First-principles data

(001) N1 Ta1 W1 surface (space group P4/nmm) / DFT (r2SCAN) / E_surf: 1.48 J m⁻²
Si3 Ti3 W2 (space group P6₃/mcm) / DFT (r2SCAN) / modulus of rigidity (G): 90 GPa / elastic modulus (E): 235 GPa